DFT results

Task: estimate the PBEsol result for cubic SnHg2 (Fm-3m, No. 225).
Answer: E_form 0.04 eV per atom

Q: What does MACE-MPA-0 (machine-learned potential) give for WMoCo6 (P-6m2) (remark: without LO-TO splitting)?
A: The highest Γ-point phonon frequency is 251 cm⁻¹.

Task: estimate the PBEsol result for hexagonal SnAgY (P-62m, No. 189).
Answer: density of states within about 0.2 eV of the Fermi energy 0.160 states/eV per atom, G_Hill 45.45 GPa, E_Hill 115.5 GPa, second-order elastic constant C11 133.1 GPa, second-order elastic constant C12 49.42 GPa and second-order elastic constant C13 64.89 GPa

Q: What does LDA give for tetragonal BeLiAs (P4/nmm, No. 129) (+2% strain along [100], no Poisson relaxation)?
A: The calculated minimum direct band gap is 1.164 eV.

Q: What does rev-vdW-DF2 give for hexagonal B2NP (P-6m2, No. 187)?
A: The bulk modulus B is 90 GPa.

Task: estimate the LDA result for Ni3Ga2Sn2 (Cm) (+1% uniaxial strain along [100]).
Answer: density of states within about 0.2 eV of the Fermi energy 0.448 states/eV per atom, E_strain 0.390 meV atom⁻¹ and uniaxial stress (tension positive) 1.072 GPa

Q: What does AM05 give for rhombohedral ordered Ta0.5Nb0.5Co2 (R-3m, No. 166)?
A: The total magnetic moment per atom is 0.06 μ_B/atom.

Task: estimate the PBEsol result for tetragonal ordered Ca0.5Sr0.5ZrO3 (P4/mmm, No. 123).
Answer: unit-cell edge length a 4.117 Å, cell length c 8.233 Å, mass per unit volume 4.832 g/cc and average nearest-neighbor distance ⟨dNN⟩ 2.224 Å